Simulation summary

amorphous In-Ga-Zn oxide (In:Ga:Zn = 1:1:4), O atom (neighbours Ga at 1.86 Å (which has 4 O), Zn at 1.94 Å (4 O), In at 2.21 Å (5 O); 2.61 Å from the defect) at an O vacancy (charge +2; the missing O was bonded to 2 In and 2 Zn; nearest metals Zn at 2.4 Å, In at 2.4 Å, In at 2.4 Å, Zn at 2.9 Å and Zn at 3.4 Å), 1 eV broadening, energy scale calibrated to ZnO's measured peak by LAK with a full core hole on r2SCAN geometries (remark: not checked against measurements; a learned potential made the glass) → σ_peak (O K-edge absorption, 1st of 2 peaks) 1.03 Mb, σ_peak (O K-edge, 2nd of 2 peaks) 0.38 Mb
monoclinic gallium sesquioxide, oxygen divacancy, on the O site with 3 Ga neighbours at a mean 1.91 Å and the O site with 3 Ga neighbours at a mean 1.87 Å, net spin 0 μB at charge +2 and 1 μB at charge +1 by HSE06 + one-dimensional multiphonon theory (remark: one charge is never the lowest (negative U); from an extrapolated curve; near or past the s-wave limit, so it only shows fast capture; such values missed their lab check badly, and real capture can be far faster) → direct multiphonon electron capture cross-section at 300 K, charge state +2 1.8e-13 cm², direct multiphonon electron capture cross-section at 150 K, charge state +2 1.8e-13 cm², direct multiphonon electron capture cross-section at 450 K, charge state +2 1.6e-13 cm², nonradiative electron capture coefficient at 300 K, direct multiphonon emission, for a center initially in charge state +2 4e-06 cm³/s, E_σ for electron capture near 300 K, initial charge state q = +2 0.00 eV